Computed values

According to r2SCAN, the (110) facet of B2 Ti1 W1 (Amm2) (6.6 Å film) has a vacuum work function of 4.4 eV.
At the PBEsol level, the (0001) facet of Ta5 W2 (R-3m) (13.0 Å film) shows a vacuum work function of 3.8 eV.
At the HSEsol level, a (101) film of GdCo2B2 (about 10 Å thick, with Pt for the outermost Co) shows a vacuum work function of 5.3 eV.
According to PBEsol, the (10-10) surface of MgYAl (P-62m) (19.0 Å film) has a vacuum work function of 3.3 eV.
According to vdW-DF, the (100) facet of Ag1 As2 Pd1 Sr1 (P4/nmm) (8.8 Å film) has a vacuum work function of 3.9 eV.
At the r2SCAN+SOC level, the (111) facet of In2 Rh1 (Fm-3m) (14.5 Å film) shows a vacuum work function of 4.1 eV.
At the r2SCAN level, the (010) facet of Ag5 Ir1 Sc6 (Cmmm) (7.1 Å film) shows a vacuum work function of 3.7 eV.
According to PBEsol, the (11-20) surface of BaSrIrGa (R3m) (4.3 Å film) has a vacuum work function of 2.5 eV.
At the HSE06 level, the (11-20) facet of In3 Se1 (R-3m) (7.8 Å film) shows a vacuum work function of 3.9 eV.
According to HSE06, the (10-10) surface of Mg3Ir2PdIn3 (P-62m) (6.6 Å film) has a vacuum work function of 4.1 eV.
At the r2SCAN+SOC level, the (100) facet of Ir1 La1 P2 Ru1 (P4/nmm) (6.3 Å film) shows a vacuum work function of 3.8 eV.
At the HSEsol level, the (11-20) surface of Ba3Sr (P-6m2) (6.4 Å film) shows a vacuum work function of 2.4 eV.